## clean Si(001)-2×1 with its top two layers of Ge, reaction SiH2Cl2(g) → SiHCl2* + H* (dissociative adsorption) at the two atoms of one dimer (bare Ge and bare Ge), surface cell area 2.36 nm²
transition-state theory on HSE06-D3(BJ)//r2SCAN+rVV10 results
remark: r2SCAN+rVV10 missed its lab check on barriers
log10 of the rate coefficient in s⁻¹ for crossing the barrier out of the adsorbed state at 800 °C: 8.7
log10 of the rate coefficient in s⁻¹ for crossing the barrier out of the adsorbed state at 1000 °C: 9.2

## SiO2(101) surface (α-cristobalite) bearing 4.9 OH/nm² as single silanols, reaction O-H* + SiH(NMe2)3 → O-Si(NMe2)3* + H2 (first ligand exchange), surface cell area 1.63 nm²
transition-state theory on HSE06-D3(BJ)//r2SCAN+rVV10 results
remark: r2SCAN+rVV10 missed its lab check on barriers
log10 of the rate coefficient in s⁻¹ for crossing the barrier out of the adsorbed state at 100 °C: -11.5
log10 of the rate coefficient in s⁻¹ for crossing the barrier out of the adsorbed state at 200 °C: -6.3
log10 of the rate coefficient in s⁻¹ for crossing the barrier out of the adsorbed state at 300 °C: -2.9
log10 of the rate coefficient in s⁻¹ for crossing the barrier out of the adsorbed state at 400 °C: -0.5

## clean Si(001)-(2×1) surface, ε_xx = ε_yy = −1.5%, reaction Si2H6(g) → Si2H5* + H* (dissociative adsorption) at the two atoms of one dimer (bare Si and bare Si), surface cell area 2.29 nm²
transition-state theory on rev-vdW-DF2//r2SCAN+rVV10 results
remark: r2SCAN+rVV10 missed its lab check on barriers
log10 of the rate coefficient in s⁻¹ for crossing the barrier out of the adsorbed state at 800 °C: 10.3
log10 of the rate coefficient in s⁻¹ for crossing the barrier out of the adsorbed state at 1000 °C: 10.5